Within r²SCAN, the (001) surface plane of Co4Rh in I4/mmm (8.7 Å thin film) is found to have a total magnetic moment per atom of 1.74 Bohr magnetons per atom.
Within GGA-PBEsol, the neutral P vacancy in B4GaP4Sb in I-4 (30-site supercell) (remark: doubtful: the moment doesn't fit the electron count, so bands are partly filled on this k-mesh) is found to have a cell spin magnetic moment of 0.556 μB and a largest on-site spin moment of 0.149 μB.
The neutral O interstitial in A15 PtTa3 (32-site supercell) was studied in optPBE-vdW, where its density of states within about 0.4 eV of the Fermi energy equals 0.868 states/eV per atom.
A neutral C vacancy in Ti3GaC in Cmmm (30-atom cell, from the pure elements) was studied in BEEF-vdW (remark: doubtful: it includes the strain energy of another functional's geometry), where its formation energy equals 2.23 eV.
Pb substituting for Au in Ca2AuAg in Fm-3m (1 in 8) was studied in GGA-PBEsol (remark: doubtful), where its energy of substitution equals 0.29 eV.
Within OFR2, Co2Cu3Ni in P3m1 (remark: doubtful: it includes the strain energy of another functional's geometry) is found to have an enthalpy of formation of 0.08 eV atom⁻¹.
Cu2ZnSnO4 in Pmm2 was studied in r2SCAN+D3(BJ), where its cell parameter a equals 5.426 Å, its unit-cell parameter b equals 10.90 Å and its length of lattice vector c equals 4.076 Å.
Co4Ir2Ta3V in Amm2 was studied in r²SCAN, where its cell volume per atom equals 13.4 A^3/atom.
A Pd-for-Ta substitution in Ta2O5 (tantalum(V) oxide) in Cmmm (substituted fraction x = 1/8) was studied in LDA, where its cell spin magnetic moment equals 0.962 μB and its largest on-site spin moment equals 0.198 μB.
Within MACE-MPA-0 (machine-learned potential), a neutral Ba-on-Ga antisite (11-fold site) in BaNi4Ga6 in P-6m2 (33-atom cell, from the pure elements) is found to have a formation energy of 2.76 eV.
A Cd-for-Al substitution in Al3RuSc2 in P63/mmc (x_Cd = 16.7%) was studied in GGA-PBEsol (remark: doubtful: the average over energy may be far from the value at the Fermi level itself, and can even change the other way), where its density of states within about 0.4 eV of the Fermi energy equals 0.666 states/eV per atom.
Within r²SCAN, CaPb2S4Sn in P2/m is found to have an incompressibility of 59 GPa.
Within r²SCAN, a neutral Te vacancy (next to 3 Be and 1 Hg) in Be3HgZn2Te6 in P3m1 (36-atom cell, from the pure elements) (remark: doubtful: a label or description may not fit the structure that was computed) is found to have a formation energy of 2.21 eV.
Within LDA, Ag2F4ORuS in Cm (remark: doubtful: it relaxed to a cell whose proportions differ from the given one's by over 8%) is found to have a ΔH_mix relative to RuAg2O2F4 (C2/m) and RuAg2S2F4 (C2/m) of 52.15 meV per atom.
The (11-20) surface of UBi2O6 in P-3m1 (7.7 Å film) was studied in HISS, where its electron affinity equals 2.77 eV.
Within rVV10, a Lu-for-Ti substitution in 1T-titanium diselenide in P-3m1 (x_Lu = 25%) is found to have a density of states within about 0.4 eV of the Fermi energy of 0.312 states/eV per atom.
The neutral Ga vacancy (next to 1 In and 3 Se) in Ga2InSe2Te in P3m1 (48-site supercell) was studied in DSH, where its theoretical gap between the highest occupied and lowest unoccupied levels equals 0.176 eV and its largest on-site spin moment equals 0.085 μB.
Mn12SiGe3 in Pm-3m was studied in r²SCAN (remark: doubtful: the cells may be in different spin or electronic states, so their differences needn't come from the stated change), where its cell volume per atom equals 12.7 A^3/atom.
Pd2AuTe6 in P-31m was studied in GGA-PBEsol, where its cell volume per atom equals 24.3 A^3/atom.
A Sn-for-Ge substitution in BaGe2In4 in P42/mnm (substituted fraction x = 1/8) was studied in r2SCAN+SOC (remark: doubtful: it includes the strain energy of another functional's geometry), where its energy of substitution equals -0.15 eV.
Within MS0, Au4LiZr in F-43m is found to have a cell volume per atom of 18.1 A^3/atom.
A Cd-for-In substitution (next to 4 As) in As2Ga2In3Sb3 in F222 (substituted fraction x = 1/9) was studied in r²SCAN, where its energy of substitution equals 0.75 eV.
Within PET-MAD-S 1.6 (machine-learned potential), the (001) surface plane of ClF2NaSn in P21/m (7.7 Å thin film) is found to have a surface energy σ of 0.13 J m⁻².
Within r²SCAN, AgRuSn4 in Fmmm is found to have a density of states within about 0.4 eV of the Fermi energy of 0.356 states/eV per atom.
Within rVV10, GeInS3 in P-31m is found to have a theoretical band-gap energy of 0.68 eV.
The (11-20) surface plane of CF2Y2 in P-3m1 (7.3 Å thin film) was studied in HSE, where its average nearest-neighbor distance equals 2.267 Å, its slab thickness d between the centres of the outermost atoms equals 5.562 Å and its min. internuclear distance equals 2.207 Å.
Within PET-OMat-S (machine-learned potential), a Bi-for-S substitution (next to 3 Cr and 1 Ni) in Cr4GaNiS8 in I-4m2 (substituted fraction x = 1/16) is found to have an energy of substitution of 2.78 eV.
Within HSE, a neutral Rh vacancy (site 1 of 3) in Sr2IrRh4Sb3 in P-4m2 (30-atom cell) is found to have a density of states within about 0.4 eV of the Fermi energy of 0.507 states/eV per atom.
Within SevenNet-0 (machine-learned potential), the (11-20) surface plane of OSc3 in P6322 (13.9 Å thin film) is found to have a surface energy σ of 0.83 J m⁻².
Ba2GaMg2 in C2/c was studied in r²SCAN, where its min. internuclear distance equals 2.884 Å.
An ultrathin sheet of NbS8Sn3 was studied in rev-vdW-DF2, where its work function equals 6.06 eV.
The (100) surface plane of Cu3Pt4W in I4/mmm (9.7 Å thin film) was studied in r²SCAN, where its average nearest-neighbor distance equals 2.613 Å, its slab thickness d between the centres of the outermost atoms equals 7.969 Å and its min. internuclear distance equals 2.556 Å.